{"compound": "(110) zinc blende gallium phosphide surface", "space_group": "F-43m, No. 216", "system": "5.8 Å thick film", "method": "DFT-HSE06", "theoretical minimum direct band gap [eV]": 1.594, "measured": "bulk GaP (zincblende, F-43m): smallest direct gap = 2.78 eV (300 K, at zone centre)"}
{"compound": "WMoSe4", "space_group": "Pmmn, No. 59", "system": "nanosheet, 2-layer stack", "method": "r2SCAN+D3(BJ)-ATM", "cleaving energy [J/m²]": 0.3}